Simulation summary

Y3N2S (space group P-3m1) by r2SCAN, for the best-conducting or the mean polarisation => photon energy at which transitions between bands give an ε2 of 1 for the best-conducting or the mean polarisation 0.69 eV, energy of the lowest plasmon for the best-conducting or the mean polarisation 1.91 eV
CuIn8O8 (space group Fm-3m) by r2SCAN, for the best-conducting or the mean polarisation => photon energy at which transitions between bands give an ε2 of 1 for the best-conducting or the mean polarisation 0.43 eV
KWN2 (space group P4/nmm) by r2SCAN, for the best-conducting or the mean polarisation => photon energy at which transitions between bands give an ε2 of 1 for the best-conducting or the mean polarisation 1.75 eV, energy of the lowest plasmon for the best-conducting or the mean polarisation 1.23 eV
Ba2SnSbO6 (space group Fm-3m) by r2SCAN+rVV10, for the best-conducting or the mean polarisation => photon energy at which transitions between bands give an ε2 of 1 for the best-conducting or the mean polarisation 0.64 eV, energy of the lowest plasmon for the best-conducting or the mean polarisation 1.88 eV
1T-tantalum(IV) sulfide (space group P-3m1) by r2SCAN, for the best-conducting or the mean polarisation => photon energy at which transitions between bands give an ε2 of 1 for the best-conducting or the mean polarisation 0.58 eV
Ba4SrO4 (space group I4mm) by r2SCAN, for the best-conducting or the mean polarisation => photon energy at which transitions between bands give an ε2 of 1 for the best-conducting or the mean polarisation 0.71 eV
LiMg2SbP (space group Cmcm) by r2SCAN, for the best-conducting or the mean polarisation => photon energy at which transitions between bands give an ε2 of 1 for the best-conducting or the mean polarisation 2.33 eV, energy of the lowest plasmon for the best-conducting or the mean polarisation 2.22 eV
Nd3N2S (space group P-3m1) by r2SCAN, for the best-conducting or the mean polarisation => photon energy at which transitions between bands give an ε2 of 1 for the best-conducting or the mean polarisation 0.79 eV, energy of the lowest plasmon for the best-conducting or the mean polarisation 1.76 eV